DFT results

Calculations on the reaction O-H* + HfCp2Cl2 → O-Hf(C5H5)2Cl* + HCl (first ligand exchange) on low-cristobalite SiO<sub>2</sub>(101) with 4.9 single silanol groups per square nanometre (1.63 nm² simulation cell) with RPBE//r²SCAN+rVV10 (remark: r2SCAN+rVV10 missed its lab check on barriers) yield an activation barrier (largest rise from a minimum to a saddle) of 1.14 eV, a transition-state energy (relative to the separated reactants) of 1.24 eV and a reverse barrier (largest rise from a minimum to a saddle) of 0.67 eV.